PBEsol predicts that the Sb_Mo defect in WMoO₄ (space group C2/m) (sublattice concentration 1/6) has a near-Fermi-level density of states (DOS, window half-width ≈ 0.4 eV) of 0.336 states/eV per atom.
rev-vdW-DF2 gives the Ga_Si defect (9-fold site) in LaPd₆Si₄ (space group P-6m2) (sublattice concentration 1/12) a near-Fermi-level density of states (DOS, window half-width ≈ 0.4 eV) of 0.433 states/eV per atom.
OFR2 predicts that the Pt_Au defect in Au₂Sn₃ (space group R-3c) (sublattice concentration 1/12) has a near-Fermi-level density of states (DOS, window half-width ≈ 0.4 eV) of 0.450 states/eV per atom.
PBEsol gives the P_N defect in Nb₈CN₄ (space group P4/mmm) (x_P = 25%) a near-Fermi-level density of states (DOS, window half-width ≈ 0.4 eV) of 0.668 states/eV per atom.
r2SCAN gives the V_Si× defect in Nb₄ZnSi (space group P4/mcc) (simulation box of 24 atoms) a near-Fermi-level density of states (DOS, window half-width ≈ 0.4 eV) of 0.756 states/eV per atom.
PBEsol gives NiPdCu₄Zn₆ (space group I4/mmm) a near-Fermi-level density of states (DOS, window half-width ≈ 0.4 eV) of 0.327 states/eV per atom and a maximum zone-centre phonon frequency ω_max of the modelled cell of 235.7 cm⁻¹.
r2SCAN predicts that a neutral Al interstitial in Ag3Al4 (space group R3) (28-atom cell) has a near-Fermi-level density of states (DOS, window half-width ≈ 0.4 eV) of 0.311 states/eV per atom.
optB88-vdW gives Sr₂ZnGa₃Al₄ (space group P-4m2) a near-Fermi-level density of states (DOS, window half-width ≈ 0.4 eV) of 0.249 states/eV per atom.
PBEsol predicts that the V_Mg× defect (site 1 of 2) in Mg₂Au (space group Pnma) (simulation box of 24 atoms) has a near-Fermi-level density of states (DOS, window half-width ≈ 0.4 eV) of 0.344 states/eV per atom.
MN15-L predicts that the Oᵢ× defect in Mg₄RhNi (space group I422) (simulation box of 24 atoms) has a near-Fermi-level density of states (DOS, window half-width ≈ 0.4 eV) of 0.388 states/eV per atom.
PBEsol gives SrNiSe₂ (space group Cmcm) a near-Fermi-level density of states (DOS, window half-width ≈ 0.4 eV) of 0.477 states/eV per atom.
LDA gives the Si_Al defect (5-fold site) in CaZn₂Al₂ (space group Cmme) (sublattice concentration 1/12) a near-Fermi-level density of states (DOS, window half-width ≈ 0.4 eV) of 0.323 states/eV per atom.
r2SCAN+SOC predicts that the Ga_In defect in NbVInC (space group P-3m1) (x_Ga = 25%) has a near-Fermi-level density of states (DOS, window half-width ≈ 0.4 eV) of 0.539 states/eV per atom.
optB86b-vdW predicts that the Oᵢ× defect in Ca₄La₂As₃O₂ (space group I4/mmm) (simulation box of 44 atoms) (remark: doubtful) has a near-Fermi-level density of states (DOS, window half-width ≈ 0.4 eV) of 0.161 states/eV per atom.
PBEsol gives In substituting for Si in Fe5Al2Si (space group Fmmm) (1 in 4) (remark: doubtful) a near-Fermi-level density of states (DOS, window half-width ≈ 0.4 eV) of 0.848 states/eV per atom and a total spin moment ms of the cell of 0.019 μB.
PBEsol gives the Asᵢ× defect in La₈AsTe₄S₃ (space group R-3m) (simulation box of 32 atoms) a near-Fermi-level density of states (DOS, window half-width ≈ 0.4 eV) of 0.480 states/eV per atom.